Simulation summary

Compound  Space group  Case  Method  D(E) averaged from about 0.4 eV below to about 0.4 eV above EF [states/eV per atom]
hexagonal YB2 (yttrium diboride)  P6/mmm, hexagonal  lattice parameters set to NpB2 values  DFT (LDA)  0.494
trigonal NbZr3Se5Te3  P3m1, trigonal  -  HSE06+D3(BJ)  0.266